First-principles data

compound & symmetry & functional & result \\
\hline
AuNi$_4$Ti & F$\bar{4}$3m, no. 216 & DFT (LDA) & density of states within about 0.2 eV of the Fermi level 0.661 states/eV per atom \\
β-MoB & Cmcm, no. 63 & DFT (LDA) & density of states within about 0.2 eV of the Fermi level 0.462 states/eV per atom; mean Fermi velocity 5.647 10⁵ m/s \\